At the HSE06 hybrid DFT level, tetragonal Ru3Si (P4/mmm, No. 123) shows a density of states within about 0.2 eV of the Fermi level of 0.379 states/eV per atom and a mean Fermi velocity of 6.502 10⁵ m/s.

At the PET-OMat-S (machine-learned potential) level, orthorhombic Pd2LiCd5 (Cmmm, No. 65) (remark: without LO-TO splitting) shows a highest zone-center phonon of 291 cm⁻¹.

According to r2SCAN meta-GGA, trigonal BaV2F6 (P-31m, No. 162) (remark: not the ground state) has a lattice constant a of 5.522 Å, a lattice constant c of 5.526 Å, a density of 4.019 g/cm³ and a mean distance to the nearest neighbour of 2.141 Å.

According to DFT (PBEsol), tetragonal RbNa2OCl (P4/mbm, No. 127) has an elastic constant C44 of 9.72 GPa, a highest zone-centre vibration of the computed cell of 354.4 cm⁻¹, a median energy of the optical transitions of 7.288 eV, a Poisson's ratio (Hill average) of 0.194, a longitudinal speed of sound in a polycrystal of 4.030 km/s and a transverse speed of sound in a polycrystal of 2.482 km/s.

At the PET-OMAD-S (machine-learned potential) level, cubic Cu7Si (Fm-3m, No. 225) (uniaxial strain ∥ [110]: -1%) (remark: without LO-TO splitting) shows a highest zone-center phonon of 284 cm⁻¹.

According to DFT (PBEsol), trigonal ScTiN (P3m1, No. 156) (remark: without LO-TO splitting) has a highest zone-center phonon of 548 cm⁻¹.

According to r2SCAN meta-GGA, Ta2Si (I4/mcm) (+2.4% uniaxial strain along [100]) has a volume of 16.2 Å³ per atom.

According to LMBJ, orthorhombic GaAlSb2 (Pmn21, No. 31) has a hole mass (harmonic mean over directions) of 0.193 m_e.